Simulation summary

r2SCAN+rVV10 predicts that unsupported single-layer h-BN containing one N monovacancy (V_N) with a single F atom on it (the relaxed defect's two sides differ, and one is called the upper) (remark: only between two bound sites, not for getting free; leaving the opening costs more) has a zero-point correction to the barrier to pass through the sheet from where it lands (from above) of -0.01 eV.